- tetragonal PbTiO₃, Zn-for-Pb substitution (ZnPb): r²SCAN with HSE06 band edges + a polaron self-interaction correction (remark: may be too deep; the host's gap is unsure) trap level E_t − E_v (1+/0) 0.14 eV, trap depth E_c − E_t (1+/0) 2.92 eV
- aqueous cleavage of the Ge-Ge bond of GeH2(GeH3)-GeH3 (a cluster model of germanium) by acid hydrolysis with H3O⁺, direct reaction in 1 M etchant without forming an adduct, 3 extra explicit solvent waters: r²SCAN-D4/SMD//B3LYP-D4 (remark: this method missed its lab check; the change with temperature is unreliable; ωB97M-V's barriers for Ge and SiGe are far above those from measured etch rates) lg(k/s⁻¹) per bond from Eyring theory at 80 °C and c(etchant) = 1 mol/L -15.6, lg(k/s⁻¹) per bond from Eyring theory at 160 °C and c(etchant) = 1 mol/L -12.0
- N on O's site in amorphous Ga2O3, at an O site originally bonded to Ga at 1.82 Å, Ga at 1.84 Å, Ga at 1.89 Å: HSE06 hybrid DFT (remark: a learned potential made the glass; not checked against measurements, and a related check on crystals missed; one site in one model) O vacancy filling energy relative to ½N₂ (q = 0 empty, q = -1 filled, E_F at the CBM, negative if exothermic) -0.84 eV, O vacancy filling energy relative to ½N₂ (q = +2 empty, q = -1 filled, E_F at the CBM, negative if exothermic) -2.13 eV
- CH₃CCHC(CH₃)O* → CH₃CCHC(CH₂)O* + H* on Mo(110): rev-vdW-DF2 (remark: this method missed its lab check) activation barrier relative to the adsorbed reactant 0.53 eV
- Br-covered Ge(001)-2×1, reaction H2(g) + Br* → H* + HBr(g) (exchange with a surface group; the two bonds swap partners) at a surface Ge atom, 2.56 nm² cell: r²SCAN+rVV10 transition-state interatomic distance of the H–Ge bond made in the reaction 1.82 Å, transition-state interatomic distance of the H–Br bond made in the reaction 1.95 Å, R(H-H) in the transition-state geometry, bond broken 0.87 Å, d(Ge–Br) at the TS (bond cleaved) 2.99 Å, lower bound on the TS imaginary frequency 571 cm⁻¹
- hafnium molybdenum silicide (HfMoSi) (Pnma), DFT-r2SCAN optimised structure, b_0 < a_0 < c_0: HSE06 hybrid DFT ⟨v_F⟩ 5.02 ×10⁵ m/s
- amorphous porous organosilicate (SiCOH) with a 2:3 molar ratio of methyl groups to silicon (Si₂₇C₁₈O₄₅H₅₄ structural model), reaction Si-CH3 + HF → Si-F + CH4 of one molecule with one Si-CH3 bond, at one 1.84 Å bond picked for a low transition state, with the attacked Si bonded to O at 1.62, O at 1.62, O at 1.63 and C at 1.84 Å, and the leaving C to H at 1.09, H at 1.09, H at 1.10 and Si at 1.84 Å at angles of 110°, 111° and 111° to the bond: PBE0-D3(BJ) on r²SCAN+rVV10 geometries (remark: not checked against measurements; the glass is a bond-switching model) reactant complex energy with respect to the isolated molecule and the empty glass -0.41 eV
- isolated neutral C–Zn atom pair, lowest potential curve found, separated-atom asymptote set to zero: scalar-relativistic MP2 (remark: not checked against measurements) potential energy of interaction with the atoms 0.125 Å apart 8705.5 eV, potential energy of interaction with the atoms 0.15 Å apart 6294.7 eV, potential energy of interaction with the atoms 0.2 Å apart 3566.1 eV, potential energy of interaction with the atoms 0.25 Å apart 2201.5 eV, potential energy of interaction with the atoms 0.3 Å apart 1461.0 eV, potential energy of interaction with the atoms 0.35 Å apart 1023.4 eV